Simulation summary

Calculations on SiCl3 (C2/m) with r2SCAN+D3(BJ) yield a smallest first-neighbour distance of chlorine of 2.030 Å and a largest Cl–ligand distance in the first coordination shell of 2.032 Å.
With PBE+D3(BJ), we obtain for HfZrCl8 (P2) a smallest first-neighbour distance of chlorine of 2.320 Å and a largest Cl–ligand distance in the first coordination shell of 2.675 Å.
Calculations on CdNiCl4 (C2/m) with rVV10 yield a smallest first-neighbour distance of chlorine of 2.436 Å and a largest Cl–ligand distance in the first coordination shell of 2.662 Å.
With DFT-r2SCAN, we obtain for Ca2Br3Cl (Pm) a smallest first-neighbour distance of chlorine of 2.764 Å and a largest Cl–ligand distance in the first coordination shell of 2.764 Å.
With rev-vdW-DF2, we obtain for FeCl2 (C2/m) (remark: not the ground state) a smallest first-neighbour distance of chlorine of 2.449 Å and a largest Cl–ligand distance in the first coordination shell of 2.460 Å.
Calculations on Na3Li3Cl4I2 (P2/m) with DFT-PBEsol yield a smallest first-neighbour distance of chlorine of 2.609 Å and a largest Cl–ligand distance in the first coordination shell of 2.842 Å.